{"compound": "LaNiZn", "space_group": "P-62m", "method": "r2SCAN meta-GGA", "worst-axis resistivity scaling figure of merit ρ0 × λ [×10⁻¹⁶ Ω m²]": 20.7}
{"compound": "Pt3AgAu2", "space_group": "P-3m1", "method": "r2SCAN meta-GGA", "worst-axis resistivity scaling figure of merit ρ0 × λ [×10⁻¹⁶ Ω m²]": 16.1}
{"compound": "SnNbS2", "space_group": "P63/mmc", "method": "r2SCAN meta-GGA", "worst-axis resistivity scaling figure of merit ρ0 × λ [×10⁻¹⁶ Ω m²]": 71.5}
{"compound": "Mg2Pt3Ga2", "space_group": "R-3m, no. 166", "method": "r2SCAN meta-GGA", "worst-axis resistivity scaling figure of merit ρ0 × λ [×10⁻¹⁶ Ω m²]": 125}
{"compound": "V2WTe6", "space_group": "C2/m, no. 12", "method": "r²SCAN+rVV10", "worst-axis resistivity scaling figure of merit ρ0 × λ [×10⁻¹⁶ Ω m²]": 727}
{"compound": "Ba2PtZn6Al", "space_group": "R-3m", "method": "r2SCAN meta-GGA", "worst-axis resistivity scaling figure of merit ρ0 × λ [×10⁻¹⁶ Ω m²]": 27.0}
{"compound": "W2MnFe3", "space_group": "P63/mmc", "method": "r2SCAN meta-GGA", "worst-axis resistivity scaling figure of merit ρ0 × λ [×10⁻¹⁶ Ω m²]": 14.2, "charge-current spin polarization Pj [%]": 0.0}
{"compound": "BaMg2Cu", "space_group": "Cmcm, no. 63", "method": "r2SCAN meta-GGA", "worst-axis resistivity scaling figure of merit ρ0 × λ [×10⁻¹⁶ Ω m²]": 34.3}
{"compound": "Pd3Pt2Bi2", "space_group": "C2/m", "method": "r2SCAN meta-GGA", "worst-axis resistivity scaling figure of merit ρ0 × λ [×10⁻¹⁶ Ω m²]": 17.6}
{"compound": "MgAg3Ga7", "space_group": "P3m1", "method": "r2SCAN meta-GGA", "worst-axis resistivity scaling figure of merit ρ0 × λ [×10⁻¹⁶ Ω m²]": 15.6}
{"compound": "Ag2Au6Ge", "space_group": "Cmmm, no. 65", "method": "r2SCAN meta-GGA", "worst-axis resistivity scaling figure of merit ρ0 × λ [×10⁻¹⁶ Ω m²]": 15.9}
{"compound": "La2CuMnS5", "space_group": "Cmc2_1, no. 36", "method": "r2SCAN meta-GGA", "worst-axis resistivity scaling figure of merit ρ0 × λ [×10⁻¹⁶ Ω m²]": 192, "charge-current spin polarization Pj [%]": 99}